DFT results

Q: What does LDA give for a sheet of 1T-VTe2 (space group P-3m1) (2 layers)?
A: The magnetic moment is 0.00 μB per atom.

Q: What does rev-vdW-DF2 give for Cr$_2$Se$_2$Te (space group R3m)?
A: The magnetic moment is 1.20 μB per atom.

Q: What does LDA give for L12 Ni$_3$Fe(1 1 1) surface (6.0 Å film)?
A: The magnetic moment is 1.19 μB per atom.

Q: What does PBEsol give for LaEuV$_2$O$_8$ (space group I$\bar{4}$m2)?
A: The magnetic moment is 0.50 μB per atom.

Task: estimate the PBE result for CeRuPO(1 0 0) surface (space group P4/nmm) (4.0 Å film).
Answer: magnetic moment 0.17 μB per atom

Q: What does WC give for BaSrZrRuO$_6$ (space group Pmmm)?
A: The magnetic moment is 0.14 μB per atom.

Q: What does PW91 give for the (0001) surface of Li2MnO2 (space group P-3m1) (10.5 Å film)?
A: The magnetic moment is 1.00 μB per atom.

Task: estimate the LDA result for the (110) surface of FeMn (space group Pm-3m) (5.9 Å film).
Answer: magnetic moment 1.36 μB per atom

Task: estimate the PBEsol result for MnFeNi$_2$ (space group Pmmm) (remark: not the ground state).
Answer: magnetic moment 1.21 μB per atom

Task: estimate the PBEsol result for NiPd3 (space group Pm-3m) (remark: doubtful).
Answer: magnetic moment 0.34 μB per atom

Q: What does PBEsol give for TiNbO$_4$ (space group I$\bar{4}$m2)?
A: The magnetic moment is 0.11 μB per atom.

Task: estimate the PBEsol result for CoNiSi$_2$(1 1 0) surface (space group Pmm2) (8.6 Å film).
Answer: magnetic moment 0.00 μB per atom